Compound  Symmetry  System  Functional  Density of electronic states g(E) within roughly 0.2 eV on either side of the Fermi level [states/eV per atom]
IrSnS4  C2/m  sheet, 1 layer  LDA  0.889
(110) D03 WTa3 surface  -  film 6.9 angstroms in thickness  PBEsol  1.068